First-principles data

Crystal, System, Theory, Result
the second transition state in the aqueous cleavage of the Hf-O bond of HfF3-OHf(OH)3 (a cluster model of HfO2) by HF, "3 further explicit waters, etchant at 1 mol/L, a path on which the metal first binds the new group; at this point: Hf-O breaks", B3LYP-D4/C-PCM, interatomic distance r(Hf-O) for the bond to the departing group 3.220 Å; imag. freq. (abs. value) 98 cm⁻¹
HfF3–OHf(OH)3 in aqueous solution, before reaction begins at the bond denoted by the dash, B3LYP-D4/C-PCM, interatomic distance r(Hf-O) for the bond to the departing group 1.922 Å
2nd TS for Hf-O cleavage with HF2⁻(aq) as the etching species and the HfF3-OHf(OH)3 cluster standing in for HfO2, "3 further explicit waters, etchant at 1 mol/L, a path on which the metal first binds the new group; at this point: Hf-F forms and H transfer", B3LYP-D4/C-PCM, interatomic distance r(Hf-O) for the bond to the departing group 2.156 Å; imag. freq. (abs. value) 151 cm⁻¹; length of the partially formed Hf-F bond 2.881 Å; angle θ between the incipient bond and the bond to the leaving group (LG) 64 degrees
gas-phase conversion of Hf(CH3O)4 to Hf(CH3O)3(HCOO) via protonolysis by HCOOH with release of CH3OH, -, ωB97X-D3(BJ), "bond length r(Hf–O) (reactant 1, reacting bond) 1.93 Å; MBO(Hf–O) for the reacting bond in the first reactant 0.98; q_Hirshfeld(Hf) in the first reactant 0.88 e; separation between the H and O atoms of the second reactant's reacting bond 0.97 Å; second-reactant Mayer bond order for the H–O bond that undergoes reaction 0.95"